DFT results

According to r2SCAN+U, monoclinic MoCrSr2O6 (No. 12) has a mean phonon frequency (Sr) of 128 cm-1, a mean phonon frequency (Cr) of 320 cm-1, a mean phonon frequency (Mo) of 271 cm-1 and a mean phonon frequency (O) of 411 cm-1.
According to r2SCAN+U, CaFe2Si4O12 (C2) has a mean phonon frequency (Ca) of 223 cm-1, a mean phonon frequency (Fe) of 256 cm-1, a mean phonon frequency (Si) of 585 cm-1 and a mean phonon frequency (O) of 513 cm-1.
According to r2SCAN+U, hexagonal WFe2Ba3O9 (No. 186) has a mean phonon frequency (Ba) of 103 cm-1, a mean phonon frequency (Fe) of 248 cm-1, a mean phonon frequency (W) of 188 cm-1 and a mean phonon frequency (O) of 394 cm-1.
According to r2SCAN+rVV10, BiGa2AlSe6 (C2/c) has a mean phonon frequency (Bi) of 77 cm-1, a mean phonon frequency (Ga) of 171 cm-1, a mean phonon frequency (Al) of 307 cm-1 and a mean phonon frequency (Se) of 139 cm-1.
According to r2SCAN meta-GGA, AuV2S4 (Imm2) has a mean phonon frequency of 263 cm-1, a Debye temperature of the mean phonon frequency of 505 K, a widest phonon gap of 19 cm-1, a zero point energy of 48.9 meV/atom and an isochoric specific heat at 298 K of 0.351 J/(g K).
At the r2SCAN meta-GGA level, orthorhombic Ti2ScN2 (No. 71) shows a mean phonon frequency (Sc) of 255 cm-1, a mean phonon frequency (Ti) of 280 cm-1 and a mean phonon frequency (N) of 517 cm-1.
According to r2SCAN meta-GGA, cubic TiSr6O8 (No. 225) has a mean phonon frequency (Sr) of 146 cm-1, a mean phonon frequency (Ti) of 276 cm-1 and a mean phonon frequency (O) of 348 cm-1.
At the r2SCAN+rVV10 level, trigonal CaSr2Te3 (No. 164) shows a mean phonon frequency (Sr) of 109 cm-1, a mean phonon frequency (Ca) of 153 cm-1 and a mean phonon frequency (Te) of 91 cm-1.
At the r2SCAN meta-GGA level, rhombohedral BiSr3O6 (No. 148) shows a mean phonon frequency of 251 cm-1, a Debye temperature of the mean phonon frequency of 482 K, a widest phonon gap of 66 cm-1, a zero point energy of 46.7 meV/atom and an isochoric specific heat at 298 K of 0.380 J/(g K).
At the r2SCAN+U level, rhombohedral IrNiSr3O6 (No. 167) shows a mean phonon frequency of 280 cm-1, a Debye temperature of the mean phonon frequency of 537 K, a widest phonon gap of 47 cm-1, a zero point energy of 52.1 meV/atom and an isochoric specific heat at 298 K of 0.377 J/(g K).
At the r2SCAN+rVV10 level, tetragonal Cd2SeS (No. 122) shows a mean phonon frequency (Cd) of 99 cm-1, a mean phonon frequency (Se) of 150 cm-1 and a mean phonon frequency (S) of 249 cm-1.
At the r2SCAN+rVV10 level, monoclinic Al2Ag2Te3Se (No. 5) shows a mean phonon frequency (Ag) of 77 cm-1, a mean phonon frequency (Al) of 288 cm-1, a mean phonon frequency (Te) of 111 cm-1 and a mean phonon frequency (Se) of 146 cm-1.
According to r2SCAN meta-GGA, hexagonal Zn3YN3 (No. 194) has a mean phonon frequency (Y) of 192 cm-1, a mean phonon frequency (Zn) of 167 cm-1 and a mean phonon frequency (N) of 470 cm-1.
At the r2SCAN+rVV10 level, orthorhombic ZrTe5 (No. 63) shows a mean phonon frequency of 111 cm-1, a Debye temperature of the mean phonon frequency of 214 K, a widest phonon gap of 0 cm-1, a zero point energy of 20.7 meV/atom and an isochoric specific heat at 298 K of 0.199 J/(g K).
At the r2SCAN meta-GGA level, rhombohedral K3B6O10Cl (No. 160) shows a mean phonon frequency (K) of 128 cm-1, a mean phonon frequency (B) of 893 cm-1, a mean phonon frequency (O) of 583 cm-1 and a mean phonon frequency (Cl) of 96 cm-1.
According to r2SCAN meta-GGA, orthorhombic Nb3NaO8 (No. 72) has a mean phonon frequency (Na) of 158 cm-1, a mean phonon frequency (Nb) of 251 cm-1 and a mean phonon frequency (O) of 449 cm-1.